* tetragonal AgNb [P4/mmm, #123], (001) biaxial strain, ε = +1.5%: PBEsol average DOS within approximately ±0.2 eV of the Fermi level 0.969 states/eV per atom, average v_F 5.293 10⁵ m/s, total energy per atom referenced to zero strain 3.893 meV per atom, mean in-plane stress (negative in compression) 2.331 GPa